Computed values

Crystal, Symmetry, Case, Functional, Substitutional energy [eV]
Sc3InN4, Pmmm, "Al substituting for In (Al_In), 1 of 4 replaced", PET-MAD-S 1.6 (machine-learned potential), -2.5